{"compound": "LaNbO3(TeO3)", "space_group": "P-1, No. 2", "method": "r²SCAN", "formation energy from the elements [eV/atom]": -2.65}